DFT results

## RuBe5 (F-43m), (111) surface
DFT-r2SCAN results
remark: on the second side of (111), next to Be and Ru
final-state energy for CH4 dissociation onto adjacent sites (r2SCAN): -0.09 eV

## Li2SnV2O6 (Pnma)
r2SCAN+U results
shear modulus G: 77 GPa
Young's modulus (Y): 191 GPa

## BiNiPd2Te3 (P3m1)
DFT-PBEsol results
ρ_calc: 9.41 g/cm³
density of states at the Fermi level: 0.44 per eV per atom

## Zr3AlGe2Si3 (Cmcm), (133) surface
DFT-r2SCAN results
surface energy per unit area: 1.59 J m⁻²

## Rh2PtBi2Sb (P63/mmc)
r2SCAN+rVV10 results
bulk modulus B: 136 GPa

## KBa2Nb2MoO9 (P-3m1)
r2SCANh results
enthalpy of formation: -2.90 eV atom⁻¹

## TiTaAl2 (I4/mmm), (101) surface
DFT-PBEsol results
electron work function: 3.82 eV

## rhodium diarsenide (RhAs2) (P21/c), (100) surface
DFT-r2SCAN results
surface energy per unit area: 1.06 J m⁻²